Computed values

When YCoF5 (C2/c) is calculated with r2SCAN+U, the hole mass 3° off the a-axis is 23 m_0 and the hole mass along the b-axis is 41 m_0.
We ran r2SCAN+U+rVV10 shifted to the HSE06 gap on Rb2CaVCl6 (Fm-3m) and found that its direct-transition absorption onset at α = 10 × 10⁴ cm⁻¹ is 5.40 eV, its linear absorption coefficient (direct transitions, 589 nm) is 0.00 per μm and its ideal solar cell efficiency for a 0.5 μm thick absorber with direct absorption only is 0.0 %.
When InTaTeO5(TeO3) (Pca21) is calculated with r2SCAN, the In 5s orbital occupancy per atom is 0.5, the mean energy of the filled indium 5s states measured from the valence band edge is -5.97 eV, the In 5p orbital occupancy per atom is 0.7, the mean energy of the filled indium 5p states measured from the valence band edge is -4.36 eV, the Ta 5d orbital occupancy per atom is 2.3 and the mean energy of the filled tantalum 5d states measured from the valence band edge is -4.02 eV.
We ran r2SCAN+rVV10 on monoclinic Br₂NbO (C2) and found that its formation energy from the elements is -1.8 eV/atom.
We ran r2SCAN on tetragonal AsLaOPd (P4/nmm) and found that its C11 is 171 GPa, its C12 is 59.6 GPa, its C13 is 68.9 GPa, its C33 is 101 GPa, its C44 is 37.5 GPa and its C66 is 49.5 GPa.
We ran r2SCAN on monoclinic Al₂Ge₄Sr₃ (C2/m) and found that its principal EFG component Vzz at the Al site is 1.66 ×10²¹ V/m², its Al quadrupolar asymmetry parameter ηQ is 0.77, its modulus of the aluminum nuclear quadrupole coupling e²Qq/h is 5.87 MHz and its highest pure quadrupole resonance frequency of aluminum is 1.61 MHz.
We ran r2SCAN+U on Li2NiZrO4 (I-4m2) and found that its modulus of the zirconium nuclear quadrupole coupling e²Qq/h is 30.3 MHz and its highest pure quadrupole resonance frequency of zirconium is 9.10 MHz.
We ran HSE06 on C4H9ClN2 (C2/c) and found that its calculated electronic band gap is 5.7 eV.
When monoclinic P (P2/m) is calculated with r2SCAN+rVV10 shifted to the HSE06 gap, the refractive index extrapolated to infinite wavelength is 3.50, the ε∞ is 12.3, the refractive index at a wavelength of 589 nm is 3.53, the zero-frequency electronic birefringence Δn(0) is 0.854, the refractive-index anisotropy at 589 nm is 0.550 and the direct-transition absorption onset at α = 1 × 10⁴ cm⁻¹ is 0.78 eV. Measurements on P (black phosphorus, Cmce) find a size of the birefringence of 0.245 (at 520 nm). Measurements on P (white, I-43m) find a refractive index of 2.093 (at 657 nm).
When Sc2Bi (I4/mmm) is calculated with r2SCAN, the C11 is 91.3 GPa, the C12 is 40.4 GPa, the C13 is 53.2 GPa, the C33 is 121 GPa, the C44 is 19.2 GPa and the C66 is 49.6 GPa.
When orthorhombic AsAu₃Ba₂ (Fmmm) is calculated with r2SCAN, the color coordinate L* is 72, the CIELAB a* (+ red, − green) is 5, the CIE 1976 b* coordinate is 7 and the chroma (C*ab) is 9.
We ran r2SCAN+rVV10 on orthorhombic ordered In₀.₅Ga₀.₅PS₄ (P222) and found that its mean Bader effective charge QB of In is 1.36 e, its mean Bader effective charge QB of Ga is 1.35 e, its mean Bader effective charge QB of P is 1.44 e and its mean Bader effective charge QB of S is -0.70 e.
We ran r2SCAN on monoclinic KS₈Sc₅ (C2/m) and found that its electron DOS effective mass is 3.1 m_0, its effective density of states in the conduction band at room temperature is 1.3e+20 cm⁻³, its ΔE to next CB is 0.23 eV, its hole eff. mass is 0.77 m_0, its hole density-of-states effective mass is 1.1 m_0 and its Nv at room temperature is 2.9e+19 cm⁻³.
We ran r2SCAN shifted to the HSE06 gap on K2BiIO6 (Fm-3m) and found that its refractive index extrapolated to infinite wavelength is 2.07, its ε∞ is 4.30, its refractive index at a wavelength of 589 nm is 2.16, its direct-transition absorption onset at α = 1 × 10⁴ cm⁻¹ is 3.49 eV, its calculated absorption onset relative to the band gap is 1.33 eV and its direct-transition absorption onset at α = 10 × 10⁴ cm⁻¹ is 3.88 eV.
We ran r2SCAN on rhombohedral Hf₂Sc₂Zr (R3̄m) and found that its modulus of the hafnium nuclear quadrupole coupling e²Qq/h is 594 MHz, its highest pure quadrupole resonance frequency of hafnium is 127 MHz, its principal EFG component Vzz at the Zr site is 0.05 ×10²¹ V/m², its Zr quadrupolar asymmetry parameter ηQ is 0.00, its modulus of the zirconium nuclear quadrupole coupling e²Qq/h is 0.206 MHz and its highest pure quadrupole resonance frequency of zirconium is 0.062 MHz.
We ran r2SCAN on hexagonal MnTe₂Ti₆ (P6̄2m) and found that its Curie point Tc is 473 K.
We ran r2SCAN on orthorhombic H₉KReSr (Pnma) and found that its imaginary part of the dielectric constant due to interband transitions at 0.5 eV is 3.8, its imaginary part of the dielectric constant due to interband transitions at 0.75 eV is 7.0, its imaginary part of the dielectric constant due to interband transitions at 1 eV is 3.7, its imaginary part of the dielectric constant due to interband transitions at 1.25 eV is 2.5, its imaginary part of the dielectric constant due to interband transitions at 1.5 eV is 3.8 and its imaginary part of the dielectric constant due to interband transitions at 2 eV is 2.9.
When orthorhombic Cr₃Ge₂Mo₃ (Pmm2) is calculated with r2SCAN, the total magnetic moment per atom is 0.1 μB/atom.
When monoclinic C₃Hf₂W₂ (C2/m) is calculated with r2SCAN, the ratio of absorption cross-section to particle volume for a small sphere suspended in water at wavelengths of 400 to 700 nm is 12 μm²/μm³ and the ratio of absorption cross-section to particle volume for a small sphere suspended in water at wavelengths of 700 to 1350 nm is 6.2 μm²/μm³.
When hexagonal Co₂Gd₂I (P6̄m2) is calculated with r2SCAN, the modulus of the iodine nuclear quadrupole coupling e²Qq/h is 241 MHz and the highest pure quadrupole resonance frequency of iodine is 72.4 MHz.
When laurionite-type BrHOPb is calculated with GW (G₀W₀@r2SCAN), the calculated minimum vertical gap between the valence and conduction bands is 4.92 eV, the QP weight at the VBM is 0.78, the quasiparticle renormalization factor Z at the CBM is 0.82, the calculated Eg (with SOC) is 4.52 eV and the calculated smallest same-k valence-to-conduction gap with SOC is 4.54 eV.
We ran r2SCAN+rVV10 on monoclinic S₄TeZr (P2/m) and found that its calculated smallest same-k valence-to-conduction gap with SOC is 1.16 eV.
When cubic IrScZnZr (F4̄3m) is calculated with r2SCAN, the g(EF) is 0.40 per eV per atom.
When ScCu6Au6 (Immm) is calculated with r2SCAN, the real part of the dielectric constant at a wavelength of 633 nm is -8.0 and the ε″(633 nm) is 14.
We ran r2SCAN+U on monoclinic FeGe₂LiO₆ (C2/c) and found that its me* at 4° from a is 14 m_0 and its me* along b is 19 m_0.
When Mg2VPd9 (P4/mmm) is calculated with r2SCAN, the modulus of the vanadium nuclear quadrupole coupling e²Qq/h is 0.882 MHz and the highest pure quadrupole resonance frequency of vanadium is 0.189 MHz.
When monoclinic Cl₆CuNp (C2/m) is calculated with r2SCAN+U+rVV10, the calculated minimum vertical gap between the valence and conduction bands is 0.90 eV and the calculated Eg (with SOC) is 0.67 eV.
When orthorhombic CoMg₂P₂Ru (Ibam) is calculated with r2SCAN, the logarithmic derivative of the magnetic moment with respect to volume is 2.31 and the bulk modulus B is 128 GPa.
We ran r2SCAN on monoclinic FeGeV₂ (P2₁/m) and found that its formation energy from the elements is -0.2 eV/atom.
When monoclinic Mn₂O₉V (P2₁) is calculated with r2SCAN+U+rVV10, the hole density-of-states effective mass is 9.7 m_0, the Nv at room temperature is 7.6e+20 cm⁻³ and the energy separation to the next valence band of the same spin is 0.00 eV.
When orthorhombic PRbSe₆ (Pca2₁) is calculated with HSE06, the calculated electronic band gap is 2.7 eV.
When hexagonal AlAs₂Zr₆ (P6̄2m) is calculated with r2SCAN, the shortest Zr–Al distance is 2.70 angstrom and the shortest Zr–As distance is 2.80 angstrom.